one Ag atom on substrate-free monolayer 1H-TaS2 with one vacant Ta site by r²SCAN+rVV10 on rev-vdW-DF2 geometries (remark: not checked against measurements; leaving the opening costs more; noisy, as this method makes the sheet falsely magnetic) → cross-layer diffusion barrier from the global-minimum site 0.99 eV
the gas-phase dissociative electron attachment e⁻ + AlMe2(SiCl3) → AlMe(SiCl3) + CH3⁻ by CCSD(T)//ωB97X-D3(BJ) (remark: not checked against measurements) → thermodynamic threshold energy at 0 K 3.43 eV
HBr on 2×1-reconstructed Si0.5Ge0.5(100) with both atoms of each dimer capped by one H, non-dissociative adsorption, θ = 0.82 nm⁻² by r²SCAN+rVV10 (remark: one random arrangement of the alloy) → adsorbate net charge from Bader analysis -0.03 e, vacuum level shift ΔE_vac due to adsorption 0.12 eV
gas-phase dissociation Zr(OMe)3(SMe)⁺ → Zr(OMe)2(SMe)⁺ + OCH3 by ωB97M-V//ωB97X-D3(BJ) (remark: not checked against measurements) → dissociation energy D_0 3.01 eV
bare W(110), tetrakis(tert-butoxo)hafnium adsorbed on a full inhibitor layer of pyridine (bound by pyridine → C5H4N* + ½ H2; 4.7 per nm²), 1.48 nm² cell by r²SCAN+rVV10 → minimum molecule–inhibitor H–H distance 2.09 Å, vertical distance of the precursor's Hf above the undisturbed layer's highest heavy atom 3.5 Å, net molecular charge in the adsorbed state (Bader partitioning) 0.00 e
CHCHCHC(CH)CHC adsorbed on the Ru(0001) surface precovered with 2.0 × 10^14 CN/cm², periodic surface cell of 1.02 square nanometres by rev-vdW-DF2 → q_ads (Bader) -1.31 e, ΔΦ_ads -0.73 eV, highest harmonic wavenumber of the adsorbate 3058 1/cm
gaseous Al(CH3CH(CH2)CH3)2(EtCp), 10 Pa in N2 diluent (100 Pa) by unimolecular rate theory on ωB97M(2)//PBE0-D3(BJ) (remark: the same calculation in ωB97M-V missed its lab check on main-group rates) → log10(total rate constant/s⁻¹) for single-step unimolecular thermal decomposition at 100 °C -7.3, log10(total rate constant/s⁻¹) for single-step unimolecular thermal decomposition at 200 °C -3.0, log10(total rate constant/s⁻¹) for single-step unimolecular thermal decomposition at 300 °C -0.1, log10(total rate constant/s⁻¹) for single-step unimolecular thermal decomposition at 400 °C 1.9, temperature at which the total single-step unimolecular decomposition rate constant reaches 0.01 s⁻¹ 230 °C
GaAl7N8 in Cm, Zr on Al's site, an ordered alloy, on the 4b site with 4 N neighbours at a mean 1.89 Å by r2SCAN → unpaired-electron count n_unp at a net charge of +1 0.0, unpaired-electron count n_unp at a net charge of 0 1
low-cristobalite SiO2(101) with 4.9 single silanol groups per square nanometre, reaction O-Zr(NMe2)3* + H → O-Zr(NMe2)2* + HNMe2 (ligand's removal by a hydrogen atom; following O-H* + Zr(NMe2)4 → O-Zr(NMe2)3* + HNMe2; the grafted Zr is bonded to one O and one OH of the surface), 1.63 nm² simulation cell by r²SCAN+rVV10 (remark: not checked against measurements; a lower path may exist; an electron probably moves on adsorption; the surface has already gained unpaired spins) → Ea from the adsorbed state 0.19 eV
amorphous Al2O3 on bixbyite In2O3(001), O atom (bonded to 3 Al at 1.79 to 1.87 Å; 4.4 Å into the amorphous Al2O3 from the interface) in a stack by HSE06 ΔSCF (remark: atoms' shifts narrowly missed their lab check; one small model of the interface; includes this model's interface dipole) → core-level O 1s binding-energy shift (relative to the mean line inside the bixbyite In2O3) 1.61 eV
Σ73 (11 -3 4)[11-2] symmetric tilt grain boundary in bcc Ta by RPBE (remark: the same calculation in r2SCAN missed its lab check; a lower structure may exist; may depend on the cell's size) → grain boundary energy 1.256 J m-2
an adlayer of CO on Si-terminated tetragonal MoSi2(112), 1.24 nm² cell by RPBE//rev-vdW-DF2 (remark: not checked against measurements) → average adsorption energy per adsorbate at a coverage of 0.8 nm⁻² (negative if bound) -0.33 eV
gas-phase reaction Ru(allyl)2(cod) + NH3 → Ru(allyl)(NH2)(cod) + propene, cod: 1,5-cyclooctadiene by transition-state theory on r²SCAN-D4//PBE0-D3(BJ) (remark: not checked against measurements; the barrier from the reactants' complex may be much higher) → log10(k′/s⁻¹), with k′ the pseudo-first-order rate constant at 100 Pa co-reactant and 200 °C -12.5, log10(k′/s⁻¹), with k′ the pseudo-first-order rate constant at 100 Pa co-reactant and 300 °C -9.8, log10(k′/s⁻¹), with k′ the pseudo-first-order rate constant at 100 Pa co-reactant and 400 °C -7.9
phosphosilicate glass with one P to eight Si (modelled as Si32P4O74), reaction Si-O + HBr → Si-Br + H-O of one molecule with one Si-O bond, at one 1.62 Å bond picked as typical, with the attacked Si bonded to 4 O, and the leaving O to 2 Si at an angle of 148° to the bond, in the product by r²SCAN+rVV10 (remark: the glass is a bond-switching model) → net Bader charge of the silicon atom under attack 3.13 e, Bader charge on the leaving O atom -1.48 e, q_Bader(Br of the molecule) -0.67 e, net atomic charge of the transferred H from Bader analysis 0.66 e
gas-phase reaction Rh(Me-amd)(cod) + NH3 → Rh(NH2)(cod) + HMe-amd, Me-amd: N,N'-dimethylacetamidinato, cod: 1,5-cyclooctadiene by PBE0-D3(BJ) (remark: not checked against measurements) → ΔH_rxn at 298 K 134.1 kJ/mol, molar reaction entropy Δ_rS_m at 298 K and 1 bar 44 J/(mol K)
non-crystalline InGaZnO4 formed by cooling at 3 kelvin per picosecond, Zn atom (neighbours O at 1.92, 1.96, 1.99 and 2.20 Å; H at 1.68 Å; nearest metal Ga at 2.99 Å; 1.68 Å from the defect) at interstitial H (charge 0; as H on metal; nearest metals Zn at 1.7 Å, Ga at 2.1 Å, Ga at 2.6 Å, In at 2.9 Å and In at 3.3 Å) by r2SCAN (remark: a learned potential made the glass; the structure isn't a minimum in HSE06; the isotropic part lacks core polarization; this form is never the stable one in HSE06) → Fermi contact term a_iso for ⁶⁷Zn -63.5 MHz, smallest-magnitude ⁶⁷Zn A-tensor principal component -44.8 MHz, ⁶⁷Zn hyperfine principal value (intermediate in magnitude) -59.0 MHz, principal ⁶⁷Zn hyperfine coupling constant of largest magnitude -86.6 MHz
single N2 molecule in an interstitial position in amorphous 2:1 In-Zn oxide, void-adjacent site where it sits as molecular N2 in charge state 0, one N bonded to Zn at 2.32 Å and the other to no metal, EF at the CBM, relative to N2 gas by DD-PBE0 (remark: a learned potential made the glass; not checked against measurements; without dispersion; one site in one model) → formation energy in charge state 0 1.45 eV
polar o-phase of HfO2 (Pca2₁), (101) film, -2% biaxial strain, homogeneous switching with exchange of the polar and spacer layers by r²SCAN+rVV10 (remark: not checked against measurements) → polarization reversal barrier 50.5 meV per formula unit, Ps along c (ΔP/2) 58.0 μC/cm², spontaneous polarization along the film normal 42.5 μC/cm²
amorphous TiO2 with 4.1 OH/nm², reaction O-H* + Ru(EtCp)2 → O-Ru(EtCp)* + EtCpH (Ru(EtCp)2 = bis(ethylcyclopentadienyl)ruthenium) at a full inhibitor layer of (dimethylamino)trimethylsilane (bound by SiMe3(NMe2) + H* → SiC3H9* + C2H7N; 3.4 per nm²), less one molecule per cell,, A = 1.46 nm², P = 10 Pa by transition-state theory on HSE06-D3(BJ)//r²SCAN+rVV10 (remark: not checked against measurements; one patch of a glass that a learned potential made; with estimated vibrations) → activation energy for reaction out of the adsorbed state from the Arrhenius equation at 250 °C 2.28 eV, decadic logarithm of the rate coefficient in s⁻¹ for reaction out of the adsorbed state at 250 °C -9.3, log10 of the reverse rate constant in s⁻¹ at 250 °C 3.9, Arrhenius-form activation energy for release of the gaseous product from the surface at 250 °C 1.13 eV, log10(k_des/s⁻¹) of the gaseous product at 250 °C 7.4, log10 of the reaction probability at 250 °C -18.6
gaseous Ru(nacnac)2, nacnac: N,N'-dimethyl-2,4-pentanediiminato by ωB97M-V//PBE0-D3(BJ) (remark: a ground state's spin is unsure) → ground-state spin multiplicity (2S+1) 1
alpha-Ga2O3, hydrogen atom occupying an oxygen lattice site, defects of charge +1 at 1 × 10²⁰ cm⁻³, no scattering by free electrons or holes by PBEsol (partly with r²SCAN force constants) + T-matrix and Boltzmann transport (remark: the same calculation in r2SCAN missed its lab check on dopants that give free carriers) → mean inverse phonon lifetime at 1.5 THz from the defect mass difference alone 0.011 ns⁻¹, mean inverse phonon lifetime at 2 THz from the defect mass difference alone 0.032 ns⁻¹, mean inverse phonon lifetime at 3 THz from the defect mass difference alone 0.13 ns⁻¹, mean inverse phonon lifetime at 4 THz from the defect mass difference alone 0.25 ns⁻¹, mean inverse phonon lifetime at 6 THz from the defect mass difference alone 0.18 ns⁻¹, mean inverse phonon lifetime at 8 THz from the defect mass difference alone 2.3 ns⁻¹
amorphous Ta2O5 with 4.7 OH/nm², reaction O-H* + HfCl4 → O-HfCl3* + HCl at a full inhibitor layer of ethanol (bound by EtOH + OH* → C2H5O* + H2O; 4.7 per nm²), less one molecule per cell,, A = 1.27 nm², P = 10 Pa by transition-state theory on HSE06-D3(BJ)//r²SCAN+rVV10 (remark: not checked against measurements; one patch of a glass that a learned potential made; the slab has a lower form; with estimated vibrations) → activation energy for reaction out of the adsorbed state from the Arrhenius equation at 250 °C 0.33 eV, decadic logarithm of the rate coefficient in s⁻¹ for reaction out of the adsorbed state at 250 °C 9.9, log10 of the reverse rate constant in s⁻¹ at 250 °C 8.0, log10 of the reaction probability at 250 °C 0.0
gaseous GeCl2Br2, name: dibromodichlorogermane by ωB97M-V//ωB97X-D3(BJ) → IE_v 11.07 eV
wurtzite AlN alloyed with Ca and Ti at 8.33% and 8.33% of the cation sites, respectively, (0001) monodomain film, in-plane biaxial strain -2%, a single quasi-random Al40Ca4Ti4N48 configuration by r²SCAN+rVV10 (remark: not checked against measurements) → elastic tensor component C11 365 GPa, elastic tensor component C12 162 GPa, elastic tensor component C13 122 GPa, elastic tensor component C33 347 GPa, elastic tensor component C44 92 GPa
amorphous Si3N4 with 4.3×10¹⁴ cm⁻² NH2 and 4.3×10¹⁴ cm⁻² NH, reaction N-H* + MoCl5 → N-MoCl4* + HCl at a full inhibitor layer of HCOOH (bound by HCOOH + NH2* → CHO2* + NH3; 4.3 per nm²), less one molecule per cell,, 1.16 nm² periodic slab model by HSE06-D3(BJ)//r²SCAN+rVV10 (remark: not checked against measurements; its edge-sharing tetrahedra may be unusually reactive; one patch of a glass that a learned potential made; the slab has a lower form) → apparent barrier (transition state vs. separated reactants) -0.13 eV, activation barrier relative to the adsorbed state 1.22 eV, shift of the transition-state energy by the inhibitor, inhibited less uninhibited surface, each at its best site 1.14 eV, final-state energy with products adsorbed, relative to reactants at infinite separation -1.58 eV, ΔE, separated reactants → separated products -1.16 eV
GeH4 adsorbed on amorphous Al2O3 with 7.2 OH per nm², coverage 0.90 per nm², intact by r²SCAN+rVV10 (remark: one small patch, and a learned potential made the glass; the surface is metastable, as it has a lower form) → shortest non-bonded adsorbate Ge to surface O distance 3.10 Å, largest change in d(Ge–H) from the free to the adsorbed molecule 0.017 Å
Si(100)-(2×1) with H-Si-Si-H surface dimers (one H per dimer atom), reaction HfCpCl3 → Hf(C5H5)Cl2* + Cl* (opening one of the surface's Si-Si bonds; HfCpCl3 = trichloro(cyclopentadienyl)hafnium), 1.18 nm² periodic slab model by HSE06-D3(BJ)//r²SCAN+rVV10 (remark: not checked against measurements) → final-state energy with products adsorbed, relative to reactants at infinite separation 0.22 eV
gas-phase reaction AlCl2(NMe2) → AlCl2 + NMe2 by PBE0-D3(BJ) (remark: not checked against measurements) → DH_298 (bond dissociation enthalpy) 368.1 kJ/mol, molar reaction entropy Δ_rS_m at 298 K and 1 bar 190 J/(mol K)
hydroxylated bixbyite Y2O3(111) with a bridging OH coverage of 3.1 per nm², in which 2.1 OH per nm² have been replaced by Cl, reaction OH(surface) + 1/2 Cl2(g) → Cl(surface) + 1/2 O2(g) + 1/2 H2(g), in-plane supercell area: 1.94 nm2 by rev-vdW-DF2//r²SCAN+rVV10 (remark: not checked against measurements) → average ΔE of reaction over the coverage range from zero to the present coverage 0.73 eV
reaction WHCl⁺(g) → WH(g) + Cl⁺(g) by ωB97M-V//ωB97X-D3(BJ) (remark: not checked against measurements) → dissociation energy D_0 9.25 eV
CH2NH* → CH2* + NH* on Al/Sc-terminated Al3Sc(111) by harmonic transition-state theory on optB88-vdW//rev-vdW-DF2 (remark: the same calculation in rev-vdW-DF2 missed its lab check on barriers) → log10(kf/s⁻¹) at 200 °C 3.7, log10(kf/s⁻¹) at 300 °C 5.5, log10(kf/s⁻¹) at 400 °C 6.7, log10 of the reverse rate constant in s⁻¹ at 300 °C, per site at unit coverages -5.5, log10 of the reaction probability per incident gas molecule at 300 °C 0.0
gaseous In(SiMe3)Cl2⁺, doublet, cation of: dichloro(trimethylsilyl)indium by ωB97X-D3(BJ) → net Hirshfeld charge on the In atom 0.67 e, Hirshfeld charge on the trimethylsilyl ligand 0.59 e, charge on each chlorine atom by Hirshfeld partitioning -0.13 e, net Hirshfeld spin population at the In site 0.29, Hirshfeld spin population on the trimethylsilyl ligand 0.45, Hirshfeld atomic spin population of each Cl 0.13